Computed values

Calculations on Cl16 Ga4 Hg11 P4 (C2/m) (+1% uniaxial strain along [001]) with r2SCAN+D4 yield a hole conductivity effective mass (directional harmonic mean) of 7.916 m_e.